DFT results

Zn3Sc2Si (space group Fmmm), point defect V_Si^×, 36-atom supercell
functional: r²SCAN
DOS near E_F (about ±0.4 eV): 0.537 states/eV per atom

LuScH2O2Se2 (space group Pm)
functional: MACE-MPA-0+D3(BJ) (machine-learned potential)
V/N: 14.6 Å³/atom

Sc3BC3 (space group P4/mmm), point defect V_Sc^× (6-fold site), 28-atom supercell
functional: HSE03
DOS near E_F (about ±0.4 eV): 0.163 states/eV per atom

AlB2-type molybdenum diboride, point defect C_B, 1/16 substitution
functional: PET-MAD-S 1.6 (machine-learned potential)
substitutional energy: 1.64 eV

NbCu2NdBa2O8 (space group P4/mmm)
functional: PBEsol
DOS near E_F (about ±0.4 eV): 0.488 states/eV per atom
spin polarisation of the electronic states near the Fermi level: 73.92 %
maximum spin magnetic moment on a single atom: 2.705 μ_B
lab value: NbCu2NdBa2O8 (phase not stated): ordered moment = 0.74 μB (powder, for Nd, along c, saturation moment, neutron diffraction)

CuTiSb(001) surface (space group I4/mmm), 13.4 Å thin film
functional: PBEsol
surface energy σ: 0.93 J/m2

BiHfSr2O6 (space group C2/m)
functional: r²SCAN
E_f: -2.82 eV atom⁻¹

SrB4O7 (strontium tetraborate) (space group Pmn21), point defect Ge_B (site 2 of 2), 1/16 substitution
functional: r2SCAN-L
total magnetization of the cell: 1 μ_B
maximum spin magnetic moment on a single atom: 0.322 μ_B

α-germanium nitride, point defect Mn_Ge (site 2 of 2), 1/12 substitution
functional: r2SCAN+rVV10
remark: doubtful: it includes the strain energy of another functional's geometry
substitutional energy: 1.00 eV

CuPd2Mg6(11-20) surface (space group P-3m1), 4.6 Å thin film
functional: optB88-vdW
work function Φ: 3.53 eV

PdV2 (space group Fd-3m), point defect H_i^×, V-rich limit, 24-atom supercell
functional: r²SCAN
formation enthalpy: 0.21 eV

NiPd3Se8 (space group C2/m), freestanding sheet, layer count 2
functional: PBEsol
DOS near E_F (about ±0.2 eV): 0.427 states/eV per atom

Ca2RuIr3Si4 (space group P-4m2), Sr substituting for Ca, 1 in 8
functional: vdW-DF-C09
DOS near E_F (about ±0.4 eV): 0.456 states/eV per atom

HfTa2WSi2 (space group Fmm2)
functional: TM
DOS near E_F (about ±0.4 eV): 0.595 states/eV per atom

Pb5Sn2Se7 (space group C2/m), (001) surface, 9.5 Å film
functional: MACE-MPA-0 (machine-learned potential)
surface energy σ: 0.18 J/m2

Sn2Ti2ZrS10 (space group C2/m), freestanding sheet, 1L
functional: rVV10
E_f: -0.98 eV atom⁻¹